Simulation summary

We ran r2SCAN+U on Na₉U₃Si₄O₂₀F₂ in P2/m and found that its average QTAIM atomic volume of Na is 8.6 Å³, its average QTAIM atomic volume of U is 15.0 Å³, its average QTAIM atomic volume of Si is 2.8 Å³, its average QTAIM atomic volume of O is 17.1 Å³ and its average QTAIM atomic volume of F is 17.2 Å³. When NiSi in Pmmn is calculated with DFT (r2SCAN), the average QTAIM atomic volume of Ni is 11.5 Å³ and the average QTAIM atomic volume of Si is 11.1 Å³. When ScIrAs in P-62m is calculated with DFT (r2SCAN), the average QTAIM atomic volume of Sc is 10.6 Å³, the average QTAIM atomic volume of Ir is 20.4 Å³ and the average QTAIM atomic volume of As is 18.2 Å³. When ZrNbFe2 in Fm-3m is calculated with DFT (r2SCAN), the average QTAIM atomic volume of Zr is 13.5 Å³, the average QTAIM atomic volume of Nb is 16.0 Å³ and the average QTAIM atomic volume of Fe is 15.9 Å³. We ran DFT (r2SCAN) on Zr₂PdCu₃In₂ in P-4m2 and found that its average QTAIM atomic volume of Zr is 14.3 Å³, its average QTAIM atomic volume of Pd is 20.0 Å³, its average QTAIM atomic volume of Cu is 15.9 Å³ and its average QTAIM atomic volume of In is 18.7 Å³. When Cs2CuI3 in C2/c is calculated with r2SCAN+rVV10, the average QTAIM atomic volume of Cs is 40.2 Å³, the average QTAIM atomic volume of Cu is 18.8 Å³ and the average QTAIM atomic volume of I is 52.4 Å³. We ran DFT (r2SCAN) on CoAl₃ in Pnma and found that its average QTAIM atomic volume of Co is 31.7 Å³ and its average QTAIM atomic volume of Al is 8.1 Å³. When ordered Ta₀.₄Nb₀.₆ in Fmmm is calculated with DFT (r2SCAN), the average QTAIM atomic volume of Ta is 18.3 Å³ and the average QTAIM atomic volume of Nb is 17.9 Å³. We ran r2SCAN+rVV10 on C₁₉H₁₅N₃O₃ in P-1 and found that its average QTAIM atomic volume of C is 9.7 Å³, its average QTAIM atomic volume of H is 5.9 Å³, its average QTAIM atomic volume of O is 16.4 Å³ and its average QTAIM atomic volume of N is 14.8 Å³. We ran DFT (r2SCAN) on LaAu₂Ga₂ in P4/nmm and found that its average QTAIM atomic volume of La is 22.4 Å³, its average QTAIM atomic volume of Au is 25.1 Å³ and its average QTAIM atomic volume of Ga is 15.7 Å³. When AgTe in C2/m is calculated with r2SCAN+rVV10, the average QTAIM atomic volume of Ag is 19.1 Å³ and the average QTAIM atomic volume of Te is 31.7 Å³. When Y₃Ag₃Zn₂ in P-62m is calculated with DFT (r2SCAN), the average QTAIM atomic volume of Y is 16.8 Å³, the average QTAIM atomic volume of Ag is 26.9 Å³ and the average QTAIM atomic volume of Zn is 22.4 Å³. When BaAu₂Sb₂ in P4/nmm is calculated with r2SCAN+rVV10, the average QTAIM atomic volume of Ba is 26.9 Å³, the average QTAIM atomic volume of Au is 26.0 Å³ and the average QTAIM atomic volume of Sb is 26.5 Å³. We ran r2SCAN+U on Fe₃OF₅ in Cmmm and found that its average QTAIM atomic volume of Fe is 9.0 Å³, its average QTAIM atomic volume of O is 13.9 Å³ and its average QTAIM atomic volume of F is 13.1 Å³. When Cu₂GeO₃ in Cc is calculated with DFT (r2SCAN), the average QTAIM atomic volume of Cu is 13.8 Å³, the average QTAIM atomic volume of Ge is 8.0 Å³ and the average QTAIM atomic volume of O is 13.0 Å³. When Cs₃Br₂Cl in Immm is calculated with r2SCAN+rVV10, the average QTAIM atomic volume of Cs is 40.7 Å³, the average QTAIM atomic volume of Br is 47.9 Å³ and the average QTAIM atomic volume of Cl is 40.9 Å³.